harmonic transition-state theory on optB88-vdW//rev-vdW-DF2 predicts that the reaction Zr(CH3O)(MeCp)2* → Zr(CH3O)(MeCp)* + (MeCp)* on Si-terminated ZrSi2(021) (axes c < a < b) (remark: the same calculation in rev-vdW-DF2 missed its lab check on barriers; a much lower path may exist) has a log10 of the forward rate constant in s⁻¹ at 200 °C of 1.7, a log10 of the forward rate constant in s⁻¹ at 300 °C of 3.7, a log10 of the forward rate constant in s⁻¹ at 400 °C of 5.1 and a lg(k<sub>rev</sub>/s⁻¹) at 300 °C, site-normalised, unit coverages of -1.7.
HSE06 predicts that an interstitial H defect in the near-interface region of model 3 of the SiO<sub>2</sub>/Si(001) stack (1.3 Å inside a-SiO<sub>2</sub> from interface 1, Si coordination number 1 (q = +1) and 1 (q = -1)) (remark: one site in one model; one charge is only metastable; its rebonding leaves an atom further out short of a bond; the H stays a proton, with its electrons on the stack's own atoms; this method missed its lab check; includes rebonding) has a vertical charge transition level above the Si VBM (charge 0 → +1) of 0.28 eV, a lattice relaxation energy following the vertical 0 → +1 transition of 1.17 eV and a mass-weighted structural difference between the equilibrium geometries in charge states +1 and 0 of 11.2 amu^½ Å.
harmonic transition-state theory on RPBE//rev-vdW-DF2 predicts that the decomposition of adsorbed Ni(CH<sub>3</sub>C(O)CHC(CH<sub>2</sub>)O) to an adsorbed Ni atom and adsorbed CH<sub>3</sub>C(O)CHC(CH<sub>2</sub>)O on the Al-terminated (10-11) surface of Ni<sub>2</sub>Al<sub>3</sub> (remark: the saddle is mainly another motion than the bond's breaking) has a log10 of the forward rate constant in s⁻¹ at 200 °C of 8.0, a log10 of the forward rate constant in s⁻¹ at 300 °C of 9.1, a log10 of the forward rate constant in s⁻¹ at 400 °C of 9.9 and a lg(k<sub>rev</sub>/s⁻¹) at 300 °C, site-normalised, unit coverages of 3.4.
r²SCAN+rVV10 predicts that the reaction O-Pd(acac)* + H2 → O-PdH* + Hacac (co-reactant's ligand exchange; following O-H* + Pd(acac)2 → O-Pd(acac)* + Hacac; the grafted Pd is bonded to one O and one OH of the surface) on low-cristobalite SiO<sub>2</sub>(101) carrying 4.9 single (Q³) SiOH groups per 100 Å² (simulation cell of area 1.63 nm²) (remark: this method missed its lab check on barriers) has an activation energy from the adsorbed state of 1.11 eV, an E(TS) − E(separated reactants) of 1.02 eV, a reverse energy barrier from the product state before desorption of 0.85 eV and an overall barrier E<sub>b</sub> (biggest climb from any state to a downstream state, up to and including desorption) of 1.30 eV.
optB88-vdW//rev-vdW-DF2 gives the reaction SiH3Cl* → SiH2Cl* + H* on Si-terminated PtSi(011) (axes b < a < c) precovered with 3.8 CH2CHCH2 per nm² (A = 1.58 nm²) (remark: not checked against measurements) a reaction energy for separately adsorbed reactants and products of -0.67 eV.
harmonic transition-state theory on RPBE//rev-vdW-DF2 gives adsorbed AlH(CH<sub>3</sub>)<sub>2</sub>Cl → adsorbed AlH(CH<sub>3</sub>)<sub>2</sub> + adsorbed Cl on θ-CuAl<sub>2</sub>(101) with Al/Cu termination a lg(k<sub>rev</sub>/s⁻¹) at 300 °C, site-normalised, unit coverages of 10.0.
LAK on r²SCAN geometries gives an O atom (bonded to 2 In and 2 Zn at 1.98 to 2.21 Å) in a-InZnO (In:Zn = 2:1) (melt-quench model no. 5, without defects) (remark: such values missed their lab check; a learned potential made the glass) a NQCC C_Q for ¹⁷O of 1.90 MHz.
r2SCAN predicts that an In atom (neighbours O at 2.10, 2.12, 2.20 and 2.22 Å; H at 1.83 Å; nearest metal In at 3.04 Å; 1.83 Å from the defect) at an O vacancy with one H 2.5 Å away (charge -1; as H on metal; the missing O was bonded to 3 In and 1 Zn; the metals nearest to the vacant site are In at 1.6 Å, In at 1.8 Å, Zn at 2.7 Å, In at 2.7 Å and In at 3.3 Å) in amorphous In-Ga-Zn-O (In:Ga:Zn = 5:1:3) (remark: not checked against measurements; a learned potential made the glass; metals trap two of the electrons, and in HSE06 such forms are almost never as stable as charge +1; without the cell's charged background, about 0.2 eV higher per unit of positive charge; with the core hole its sign may differ) has an initial-state In 1s core-level binding energy shift relative to the In average in the defect-free film of -0.23 eV and a change in the atom's initial-state In 1s binding energy on introducing the defect of -0.43 eV.
r2SCAN predicts that the Ge-Ge pair (Ge<sub>Zr</sub>–Ge<sub>Zr</sub>) in monoclinic ZrO<sub>2</sub> (charge 0, atom: Ge with 6 O at 1.87 to 2.28 Å, part of the defect) has a Ge Bader charge q (ground state) of 2.49 e.
optB86b-vdW on r²SCAN geometries predicts that a Pd-for-N substitution (Pd<sub>N</sub>) in orthorhombic MoN (space group Pnma) (remark: not checked against measurements; the perfect host can distort, which makes this less sure) has a heat of solution of palladium (references: bulk Pd, N<sub>2</sub>) of 5.84 eV.
PW6B95-D3(BJ)//ωB97X-D3(BJ) gives the gas-phase protolysis SiBr3OCH3 + CH3OH → SiBr2(OCH3)2 + HBr a ΔH<sub>r</sub>(T = 298 K) of -32.2 kJ/mol.
r²SCAN on an unrelaxed geometry taken from a crystal gives gaseous Mn(C12H28NP2S2)2 (C12H28NP2S2 has SMILES CC(C)P(=S)(N=P([S-])(C(C)C)C(C)C)C(C)C) (from the crystal with space group P-1, 2 formula units per primitive cell) an energy gap E(S = 3/2) − E(S = 5/2) of 174 kJ/mol and an energy gap E(S = 1/2) − E(S = 5/2) of 220 kJ/mol.
RPBE//rev-vdW-DF2 predicts that CH adsorbed on (110)-oriented, Al/Co-terminated CoAl after prior adsorption of 3.3 Al(CH<sub>3</sub>) per nm² (A = 0.91 nm²) (remark: the same calculation in rev-vdW-DF2 missed its lab check on clean surfaces) has a formation energy with CH<sub>4</sub>(g) and H<sub>2</sub>(g) as reference states of 1.27 eV and an adsorption energy difference from the bare surface (positive if weaker) of 0.03 eV.
r2SCAN predicts that one additional La atom in an amorphous SiOₓ network with x = 1.75 (charge q = +3, E<sub>F</sub> − E<sub>VBM</sub> = E<sub>g</sub>/2, mean of the per-cell minimum-energy sites) (remark: not checked against measurements; the glass is a bond-switching model) has a solution energy with respect to elemental bulk La of 1.99 eV and a solution energy (atomic La reference) of -1.94 eV.
RPBE//r²SCAN+rVV10 gives the reaction Cu(TMEDA)* + Br* → Cu vacancy + CuBr(TMEDA)(g) (TMEDA = tetramethylethylenediamine) at a top Cu atom (originally bonded to 3 Br) on (110) CuBr (cell area 1.78 nm²) (remark: not checked against measurements; the whole slab distorted, so it may not be the real surface) a desorption energy of the etching product of -0.02 eV.
PBE0-D3(BJ)/SMD//B3LYP-D4 predicts that HF-mediated Si–Ge bond scission in the SiGe model cluster SiH<sub>2</sub>(GeH<sub>3</sub>)-GeH<sub>3</sub> in water (associative pathway, 6 additional explicit waters, etchant concentration 1 mol/L) (remark: this method missed its lab check; rough, as its top isn't a saddle; ωB97M-V's barriers for Ge and SiGe are far above those from measured etch rates) has a Gibbs free energy barrier at 25 °C (largest rise from the reactants or any preceding minimum) of 98.3 kJ/mol and a log10 of the reaction rate per bond in 1/s from the Eyring equation at 25 °C with 1 M etchant of -4.4.
rev-vdW-DF2 with spin-orbit coupling gives 6-layer MoS<sub>2</sub> with AbA BcB CaC AbA CaC AbA stacking (stacking notation starts at the bottom, capitals mark anions) (remark: not checked against measurements) a calculated electronic band gap of 0.86 eV.
HSE06 on r²SCAN+rVV10 geometries gives polar Pca2₁ HfO<sub>2</sub> containing Ba on 6.25% of cation sites together with compensating O-site vacancies on 3.12% of O sites (polar-phase (001) in-plane lattice, ε<sub>∥</sub> = 0%, this phase in its lowest-energy epitaxial orientation, single quasirandom Hf<sub>30</sub>Ba<sub>2</sub>O<sub>62</sub> supercell) (remark: not checked against measurements) a ΔE<sub>HOMO</sub> relative to the polar Pca2_1 film, aligned at the anions of 0.00 eV and a CBM position referenced to the CBM of the polar Pca21 film, using anion alignment of 0.00 eV.
ωB97M-V/SMD//B3LYP-D4 with no outer waters gives the aqueous conversion of [Co(NO3)(OH)(H2O)4]⁺ (octahedral, singlet, ligand bound by 1 O) to [Co(NO3)(OH)(H2O)4]⁺ (octahedral, quintet, ligand bound by 1 O) (ligand, in any protonation state: nitrate) (remark: not checked against measurements; a closed shell was kept, though an open one is lower) a standard Gibbs energy change at 25 °C of 8.2 kJ/mol.
RPBE//rev-vdW-DF2 gives the reaction CH2N* → CH2* + N* on Al-terminated D023-ZrAl3(110) a reaction barrier measured from the adsorbed reactant of 1.37 eV.
LAK with a full core hole on r²SCAN geometries gives an O atom (neighbours Zn at 2.09 Å (which has 4 O), In at 2.11 Å (5 O), Zn at 2.27 Å (5 O), In at 2.28 Å (6 O)) in amorphous In-Ga-Zn-O (In:Ga:Zn = 2:1:1) (defect-free, melt-quenched sample 5, broadened by 1 eV, energy scale aligned to the experimental peak of ZnO) (remark: such values missed their lab check; a learned potential made the glass) an O K-edge XANES onset energy at σ = 0.25 Mb of 530.77 eV, a normalized first moment of the O K-edge XAS spectrum over 528–548 eV of 537.95 eV, an energy of the 1st of 3 peaks in the oxygen K-edge X-ray absorption spectrum of 534.2 eV, an O K-edge XAS peak position (peak 2 of 3) of 537.5 eV and a position of the 3rd of 3 oxygen K-edge X-ray absorption peaks of 544.6 eV.
binary-encounter-Bethe (BEB) theory on G0W0 levels//ωB97X-D3(BJ) gives gaseous AlBr2 (name: aluminium dibromide) (remark: not checked against measurements) a total electron-impact ionization cross section Q<sub>ion</sub>(70 eV) of 11.7 Å², a total electron-impact ionization cross section Q<sub>ion</sub>(100 eV) of 10.7 Å², a total electron-impact ionization cross section Q<sub>ion</sub>(200 eV) of 7.82 Å², a total electron-impact ionization cross section Q<sub>ion</sub>(500 eV) of 4.29 Å² and a total electron-impact ionization cross section Q<sub>ion</sub>(1000 eV) of 2.53 Å².
DD-PBE0 on HSE06 geometries predicts that the C-vacancy pair (C<sub>Ge</sub>–V<sub>Ge</sub>) in alpha-Ge (at the measured lattice, charge -3, spin 1/2, about Cs symmetry, nucleus: Ge with 4 Ge at 2.45 Å, 6.43 Å from the atom with the most spin, mean of 3 alike) (remark: the isotropic part lacks core polarization) has a ⁷³Ge isotropic HF parameter a of -1.27 MHz and a b(⁷³Ge) (hyperfine tensor with A∥ = a + 2b) of -0.69 MHz.
LAK on r²SCAN geometries predicts that an O atom (bonded to 2 In and 1 Ga; to 2 In and 2 Ga without the defect; 3.89 Å from the defect) at an O vacancy holding one H (charge -1; as H on metal; the missing O was bonded to 2 Ga and 1 Zn; nearest metals Ga at 1.5 Å, Ga at 1.6 Å, Zn at 2.0 Å, Ga at 3.5 Å and Zn at 3.5 Å) in amorphous In-Ga-Zn-O (In:Ga:Zn = 1:3:2) (remark: such values missed their lab check; a learned potential made the glass; metals trap two of the electrons, and in HSE06 such forms are almost never as stable as charge +1; the sign means little, as η is near 1) has a NQCC C_Q for ¹⁷O of -3.36 MHz.